ABC-type thermal Ru ALD on Ru(0001) with RuCp2 (A), CH3CH2I (B) and H2 (C), doses: 10 Pa for 2 s then 100 Pa for 10 s then 100 Pa for 10 s, with 5 s purges
functional: a mean-field microkinetic model on rev-vdW-DF2 (worse than guessing on published processes)
remark: this model missed its lab check; the model has no sink for the precursor's carbon, so any that stays limits growth; no growth of Ru, with solid C favoured; that may be false, as this functional puts deposition too far uphill
net Ru growth per cycle (100 °C): 0.00 atoms/nm²
net Ru growth per cycle (200 °C): 0.00 atoms/nm²
net Ru growth per cycle (300 °C): 0.00 atoms/nm²
net Ru growth per cycle (400 °C): 0.13 atoms/nm²